First-principles data

formula, space group, case, method, remark, result
SiH3SiH2 adsorbed on Si-terminated Mo3Si(110) precovered with 8.9 Cl per nm², -, 1.35 nm² cell, rev-vdW-DF2, "the layer rearranges into a higher form than its reference, and a lower one may exist", net Bader charge on the adsorbate 0.23 e; work function change on adsorption -0.29 eV; highest harmonic wavenumber of the adsorbate 2186 cm-1
"F_i defect in amorphous In-Ga-Zn oxide, cation ratio In:Ga:Zn = 1:3:6", -, averaged over sites, r2SCAN + transition-state theory, "a learned potential made the glass; not checked against measurements; a lower hop is often missed; one hop doesn't show how mobile it is; leaves out hops that are too fast for the theory, which lowers the mean", "log10 of the lowest-barrier hop's rate per second (charge -1, F moves to another place, at 100 °C) 1.7; log10 of the lowest-barrier hop's rate per second (charge -1, F moves to another place, at 250 °C) 5.0; log10 of the lowest-barrier hop's rate per second (charge -1, F moves to another place, at 400 °C) 6.8"
ZB indium phosphide, -, "scandium incorporated on the indium sublattice, charge 0, atom: P with 1 Sc at 2.55 Å and 3 In at 2.56 Å, 2.5 Å from the defect", r²SCAN, -, Bader charge of P (ground state) -1.05 e; change in the Bader charge of P (from the perfect crystal) -0.23 e
surface reaction CoH(PF₃)₄(ads) → CoH(PF₃)₃(ads) + PF₃(ads) on Co/Si-terminated CoSi(100) with preadsorbed Si at a coverage of 15.4 nm⁻², -, slab cell with a surface area of 1.56 nm², optB88-vdW//rev-vdW-DF2, this method puts whole depositions too far uphill; the layer is metastable, reaction energy (each species adsorbed separately) -0.50 eV
AlH(CH3) adsorbed on Al-terminated θ-CuAl2(001) precovered with 3.8 (Cp) per nm², -, slab cell with a surface area of 1.83 nm², optB88-vdW//rev-vdW-DF2, the same calculation in rev-vdW-DF2 missed its lab check on clean surfaces; the surface itself rearranges; an adsorbed state may be short-lived; the search may have missed a lower arrangement of the layer, formation energy (against Al(s) and CH4(g)) 1.06 eV
HfO2, Pca21, interstitial Ar, r²SCAN, this charge state isn't settled, Bader charge of the Ar atom (defect charge +4) -0.01 e
the gas-phase dissociative ionization e⁻ + ScH(NMe2)2 → Sc(NMe2)2 + H⁺ + 2 e⁻, -, -, PBE0-D3(BJ)//ωB97X-D3(BJ), not checked against measurements, thermochemical threshold energy at 0 K 16.68 eV
P substituting for Co at the coincidence interface of Si-terminated CoSi2(111) with N-terminated wurtzite AlN(000-1), -, "substituting for Co 1.5 Å from the interface plane, one solute atom per 1.10 nm², matched at 9:13 surface cells, rotated by 13.9°, AlN strained by 0.7% and 0.7%", r²SCAN, "not checked against measurements; an idealized interface, with no sites tried inside the AlN", segregation energy from a substitutional site in bulk CoSi2 (negative if bound) -0.34 eV
the reaction HCOOH* → CHOH* + O* on Mo(110) precovered with 3.6 PF3 per nm², -, 1.12 nm² cell, harmonic transition-state theory on r2SCAN+rVV10//rev-vdW-DF2, the same calculation in rev-vdW-DF2 missed its lab check on clean surfaces' barriers, "log10 of the forward rate constant in s⁻¹ (200 °C) 9.0; log10 of the forward rate constant in s⁻¹ (300 °C) 9.7; log10 of the forward rate constant in s⁻¹ (400 °C) 10.3; log10 of the backward rate constant in s⁻¹ (300 °C, per site at unit coverages) -1.4"
unpassivated Ge(100) reconstructed into asymmetric dimers with p(2×2) periodicity, -, "band of the antisymmetric C-H stretch of CH3 bonded to N (the higher in wavenumber of 2 such; 11 modes per cell) at the reacting site after the step Hf(NMe2)4 → Hf(NMe2)3* + NMe2*, 1.3 nm² per periodic cell", GGA-PBEsol, "not checked against measurements; another conformer than in r2SCAN+rVV10; the product may have lower forms; rough, from few k-points", "infrared intensity (per cell, summed over both in-plane directions) 290 km/mol"
carbon (C), Fd3̄m, "Lomer edge dislocation with an N interstitial, Burgers vector 1/2⟨110⟩, line along ⟨110⟩, glide plane (001), core structure: 5/7 ring, one defect per 10.1 Å of line", HSE06 on r2SCAN geometries, the same calculation in r2SCAN missed its lab check in Si; the crystal between the cell's cores is strongly sheared, "binding energy to the dislocation (positive if they attract, Fermi level at mid-gap, charge -1 at the core and 0 in the bulk) 7.25 eV; binding energy to the dislocation (positive if they attract, charge 0) 6.75 eV; binding energy to the dislocation (positive if they attract, charge -1) 8.61 eV"
rock-salt magnesium oxide, -, "titanium incorporated on the magnesium sublattice complexed with a hydrogen interstitial, charge -1, spin 1, about C3v symmetry, nucleus: O with 5 Mg at 2.05 to 2.12 Å and 1 Ti at 2.23 Å, 2.23 Å from the atom with the most spin, mean of 3 alike", r2SCAN on HSE06 geometries, in a test radical the isotropic part was over 25% off the all-electron value, isotropic ¹⁷O hyperfine coupling a -1.28 MHz; axial ¹⁷O hyperfine coupling b (A∥ = a + 2b) -0.89 MHz
clean Si₀.₅Ge₀.₅(001)-(2×1) surface of a layer commensurate with the silicon lattice (−2.0% in-plane strain), -, "reaction Se (adatom) + Si (top layer) → Se (top layer) + Si (adatom) (an adatom's exchange into the top layer), in-plane supercell area 2.36 nm²", rev-vdW-DF2//r2SCAN+rVV10, not checked against measurements; its electronic state is in doubt; one random arrangement of the alloy, activation barrier 1.48 eV; reverse barrier 1.21 eV
bilayer of GaSe-type Ga2SeTe (Se-Ga-Ga-Te from the bottom) midway between AbbA BaaB and AbbA CbbC stacking, -, "site letters run upward through the stack, cations lowercase and anions uppercase", HSE06-D3(BJ) on r2SCAN+rVV10 geometries, "not checked against measurements; sensitive to the layer spacing, which this method didn't relax", energy relative to AbbA BaaB stacking 21.97 meV per unit cell
non-crystalline In–Ga–Zn oxide with [In]:[Ga]:[Zn] = 3:1:2, -, "H atom (neighbours Zn at 1.75 Å (which has 3 O), Zn at 1.94 Å (4 O), Zn at 2.05 Å (4 O); nearest O at 2.58 and 2.76 Å) at an O vacancy holding one H (charge -1; as H on metal; the missing O was bonded to 1 In and 3 Zn; nearest metals Zn at 1.7 Å, Zn at 1.9 Å, In at 2.0 Å, Zn at 2.1 Å and Zn at 3.3 Å)", LAK on r2SCAN geometries, "such values missed their lab check, which had only other elements; a learned potential made the glass; it may ionize in a larger cell; metals trap two of the electrons, and in HSE06 such forms are almost never as stable as charge +1", quadrupole coupling C_Q of ²H 0.043 MHz; field-gradient asymmetry η 0.52
amorphous Ga2O3, -, "O atom (bonded to 3 Ga; 3.90 Å from the defect) at an O vacancy (charge +2; the missing O was bonded to 4 Ga; nearest metals Ga at 2.1 Å, Ga at 2.1 Å, Ga at 2.3 Å, Ga at 2.4 Å and Ga at 3.1 Å)", r²SCAN, such values missed their lab check; a learned potential made the glass, quadrupole coupling C_Q of ¹⁷O 5.79 MHz; field-gradient asymmetry η 0.62
(100)-cut slab of alpha-PbO₂-type SnO₂ (Pbcn) with 2 cationic layers and vacuum on both sides, -, "indices based on a 4.7 × 5.7 × 5.2 Å unit cell, bare surfaces", one-shot HSE06 on r2SCAN+rVV10 orbitals and geometries, not checked against measurements; the k-mesh can miss a band edge, ionisation energy (mean of both faces) 9.08 eV; electron affinity (mean of both faces) 6.13 eV; computed band gap (counting any surface states) 2.94 eV
Ti interstitial in a-In₂O₃, -, "charge state +4, averaged over the lowest-energy site in each cell", r²SCAN, this method missed its lab check; a learned potential made the glass, distance from Ti to its nearest atom 1.81 Å
bare α-Al2O3(0001), -, "C atom (in C11H10Co2O5; bonded to 3 H and C; one of 3 alike) of the adsorbed product of the step CCTBA → CO* + C11H10Co2O5* (CCTBA dissociates at its Co-C bond), coverage 0.73 per nm²", r2SCAN ΔSCF on r2SCAN+rVV10 geometries, not checked against measurements; the product may have lower forms, core-level C 1s binding-energy shift (relative to C bonded to 3 H and C in gaseous CCTBA) -0.71 eV; initial-state part of the C 1s shift (relative to C bonded to 3 H and C in gaseous CCTBA) -0.07 eV; final-state (screening) part of the C 1s shift (relative to C bonded to 3 H and C in gaseous CCTBA) -0.64 eV
otherwise bare GaN(101̄0) surface under +1.5% biaxial strain, -, "reaction CH3* + H* → CH4(g) (recombinative desorption) at two bonded surface atoms (Ga-CH3 and N-H), in-plane supercell area 1.35 nm²", transition-state theory on r2SCAN+rVV10, this method missed its lab check on barriers, log10 of the rate constant of crossing the barrier in s⁻¹ (700 °C) 1.6; log10 of the rate constant of crossing the barrier in s⁻¹ (900 °C) 3.6; log10 of the rate constant of crossing the barrier in s⁻¹ (1100 °C) 5.1
clean (111) facet of bixbyite-structured Y₂O₃, -, "C atom (in C5H7O2; bonded to H and 2 C) of reacted acetylacetone (enol) (split into C5H7O2 (on Y) and H (on O)), areal coverage of 0.52 per square nanometer", PBEsol ΔSCF on r2SCAN+rVV10 geometries, not checked against measurements; other products may be lower, core-level C 1s binding-energy shift (relative to C bonded to H and 2 C in gaseous Hacac) -0.82 eV
solid Cr(tmeda)(BH4)2, -, "molecular crystal, space group C2/c, 2 formula units per primitive cell", rev-vdW-DF2, -, density 1.159 g/cm³; lattice constant along the unique axis 15.699 Å; lowest optical phonon wavenumber at Γ 36 cm-1
tetragonal (P42/nmc) HfO2 with Sr on 3.12% of the cation sites and Mo on 3.12% of the cation sites, -, "stress-free, one quasi-random Hf30SrMoO64 cell", r2SCAN+rVV10, "this method missed its lab check; the tetragonal cell is distorted, and is tetragonal only on average", energy relative to the polar Pca21 phase 39.7 meV per formula unit
O vacancy capturing one H in amorphous In-Sc-O (In:Sc = 5:1), -, averaged over sites, DD-PBE0, a learned potential made the glass; not checked against measurements; in r2SCAN it would probably ionise first at some sites, "lowest single-hop barrier (charge +1, from H on metal to a hydroxyl) 1.49 eV"
hexagonal La₂O₃(0001) + 0.8 HF/nm² (adsorbed on the bare surface), -, 1.20 nm² slab cell, r2SCAN+rVV10, "a rebuilt layer, which a real surface needn't reach", number of broken back bonds in the cell 3
pristine (110) facet of rutile-type TiO₂, -, "surface O atom (bonded to H and 2 Ti; donating an H bond to N; level with the adsorbate-free surface's top heavy atom) beside the adsorbed product of the step NH3 → NH2* + H* (NH3 dissociates at a bond to H), areal coverage of 0.87 per square nanometer", r2SCAN on r2SCAN+rVV10 geometries, the product may have lower forms, "Bader charge of O (ground state) -1.30 e; Bader charge of O (with the core hole, counting its charge) -0.83 e"
the reaction Ti(N(CH3)2)2Cl2* → Ti(N(CH3)2)2Cl* + Cl* on Si/Ti-terminated C54-TiSi2(131) (axes a < b < c), -, -, harmonic transition-state theory on rev-vdW-DF2, this method missed its lab check on barriers; the saddle has no imaginary mode on a rigid slab; it probably has a faster way to split, "log10 of the forward rate constant in s⁻¹ (200 °C) 7.9; log10 of the forward rate constant in s⁻¹ (300 °C) 8.9; log10 of the forward rate constant in s⁻¹ (400 °C) 9.6; log10 of the backward rate constant in s⁻¹ (300 °C, per site at unit coverages) -0.6; log10 of the reaction probability per collision from the gas (300 °C) 0.0"
gaseous MoO2(NEtMe), -, name: (ethylmethylamido)dioxomolybdenum, G0W0@ωB97X-D3(BJ)//ωB97X-D3(BJ), not checked against measurements, "binding energy of occupied level 7 (counted from the highest, with levels of like energy grouped) 13.0 eV; binding energy of occupied level 8 (counted from the highest, with levels of like energy grouped) 13.1 eV; binding energy of occupied level 9 (counted from the highest, with levels of like energy grouped) 13.2 eV; binding energy of occupied level 10 (counted from the highest, with levels of like energy grouped) 13.3 eV; binding energy of occupied level 11 (counted from the highest, with levels of like energy grouped) 13.5 eV; binding energy of occupied level 12 (counted from the highest, with levels of like energy grouped) 13.7 eV"
rhodium (Rh), Fm3̄m, "randomly distributed substitutional Sb on Rh sites, N_defects/N_sites = 2.9/100", GGA-PBEsol, -, shortest distance from Sb to the nearest Sb 3.01 Å; shortest distance from Sb to the nearest Rh 2.60 Å; shortest distance from Rh to the nearest Rh 2.61 Å
"N₂H₄ on defective single-layer MoS₂ (unsupported), with 1 in 16 S sites of the top S layer vacant", -, "not dissociated, surface concentration 0.72E14 cm-2", RPBE-D3//r2SCAN+rVV10, not checked against measurements, adsorption energy (negative if bound) -0.36 eV
"β-Si3N4(0001) with 6.0 F and 6.0 NH per nm², after adsorbing 4.0 HF per nm²", -, "reaction HF(g) → HF(surface, split or whole), 1.50 nm² cell", HSE06//r2SCAN+rVV10, "not checked against measurements; a rebuilt layer, which a real surface needn't reach", mean reaction energy (from 2.7 per nm² up to this coverage) -0.87 eV
cubic scandium oxide, -, "vacancy on the scandium sublattice, Sc site with 6 O ligands, mean bond length 2.12 Å, net spin moment 0 μB when the charge is +1 and 1 μB when it is 0", HSE, the spin is unsure; may be a broken-symmetry spin state; such values missed their lab check, "relaxation energy (charge +1, from the geometry of charge 0) 0.94 eV; Huang Rhys factor (charge +1, from the geometry of charge 0) 19; effective phonon energy (charge +1, along the +1/0 configuration coordinate) 42 meV; relaxation energy (charge 0, from the geometry of charge +1) 1.28 eV; Huang Rhys factor (charge 0, from the geometry of charge +1) 24; effective phonon energy (charge 0, along the +1/0 configuration coordinate) 48 meV"